Simulation summary

amorphous GeSe, reaction Ge-Se + NH3 → Ge-NH2 + H-Se of one molecule with one Ge-Se bond, at one 2.4 Å bond picked as typical, with the attacked Ge bonded to 2 Se and 2 Ge, and the leaving Se to 2 Ge at an angle of 94° to the bond by rev-vdW-DF2 on r2SCAN+rVV10 geometries (remark: not checked against measurements; a learned potential made the glass; other bonds change too) -> energy of the molecule beside the bond before it reacts (relative to the free gas and the empty glass) 0.31 eV